DFT results

one-shot HSE06 on r2SCAN+rVV10 orbitals and geometries run on t-ZrO2 (100) slab in vacuum (P42/nmc, 8 cation layers), hkl in the 3.6 × 3.6 × 5.2 Å cell setting, 1 H2O/37 Å² adsorbed on each face (remark: this method missed its lab check; it may have no barrier to the lower form; sensitive to the arrangement of H; only metastable; the k-mesh can miss a band edge) finished: bulk-referenced ionization potential (average of the two surfaces) = 7.47 eV